Simulation summary

DFT-PBEsol run on ScBiFe2O6 (R3), no spin finished: DOS near E_F (about ±0.2 eV) = 0.937 states/eV per atom, energy difference E − E(FM start) = 290.5 meV per Fe atom
HISS run on Sc2IrCu (Fm-3m, no. 225) finished: DOS near E_F (about ±0.2 eV) = 0.388 states/eV per atom, average v_F = 6.310 10⁵ m/s, Hill-averaged shear modulus G_H = 52.19 GPa, VRH Young's modulus = 138.9 GPa, c11 = 189.7 GPa, c12 = 109.8 GPa
BLYP run on CdHgBeTe3 (I4mm, no. 107), at 1 GPa finished: DOS near E_F (about ±0.2 eV) = 0.400 states/eV per atom
DFT-r2SCAN run on Co7Si (Fm-3m, no. 225) finished: DOS near E_F (about ±0.2 eV) = 0.605 states/eV per atom, spin polarisation in the vicinity of the Fermi level = -42.71 %, largest local spin magnetic moment μ_spin = 1.837 μ_B